DFT results

formula	symmetry	theory	frequency of the strongest IR mode [cm-1]	band strength A of the most intense IR absorption [km/mol]	total intensity of the IR-active modes [km/mol]	highest longitudinal-optic (LO) polar mode frequency [cm-1]	measured
CrCuS3Sr	P2_1/m, #11	r2SCAN and HSE06	276	440	1938	346	-
F6K2NaNi	I4/mmm, #139	r2SCAN+U and HSE06	491	630	1625	685	-
SnV3O8	P1	PBEsol+U	501	1955	17080	775	-
BeCdTe2	Pna2_1, #33	r2SCAN+rVV10 and r2SCAN	430	180	1057	465	-
Bi6O8S	R-3, #148	r2SCAN meta-GGA	331	3573	15177	607	-
IrSb2	P21/c	r2SCAN meta-GGA	172	244	926	234	-
As2BaO8Zr	C2/m, #12	r2SCAN meta-GGA	756	2207	9636	958	-
CuGdO2	R-3m, #166	r2SCAN and HSE06	300	1283	2133	723	-
CrLa2S6Sc	P2_1/c, #14	r2SCAN and PBEsol+U	231	1223	6986	376	-
cubic perovskite F3RbV	-	r2SCAN+U and HSE06	436	768	1036	524	-
Rb2LiVO4	Cmc21	r2SCAN meta-GGA	823	997	3673	907	-
GaN	P4_2/mnm, #136	r2SCAN meta-GGA	493	935	1785	783	GaN (wurtzite, P63mc): zone-centre LO phonon = 744 cm⁻¹ (single crystal, A1)
LaGeBO5	P31	r2SCAN meta-GGA	721	998	6667	1104	-
K2P2S6	Immm	r2SCAN+rVV10 and r2SCAN	542	1166	2952	698	-
MnO6SnTi	P4_2nm, #102	r2SCAN+U and HSE06	271	3005	13615	792	-
CdS	R3m, #160	r2SCAN+rVV10 and r2SCAN	236	360	549	300	CdS (wurtzite, P63mc): zone-centre LO phonon = 305 cm⁻¹ (A1, approximate)
ClH2NdO2	P2_1/m, #11	r2SCAN meta-GGA	533	548	2568	3770	-
GaO4Ta	Cmmm, #65	r2SCAN meta-GGA	289	2349	7435	802	-
Ag3O8PdSc3	C2/m, #12	r2SCAN meta-GGA	360	2170	11168	644	-
alpha-Mg2O7P2	P2_1/c, #14	r2SCAN meta-GGA	1082	1322	7685	1256	-
BaMo2O2(P2O7)2	P21/c	r2SCAN+U and HSE06	963	3897	22829	1268	-
BF3Na2O4S	P-1, #2	r2SCAN meta-GGA	925	758	4755	1291	-
Al4As4SeZn	R3m, #160	r2SCAN meta-GGA	361	1893	3177	397	-
delafossite LaCuO2	R-3m	r2SCAN meta-GGA	282	1244	2173	700	-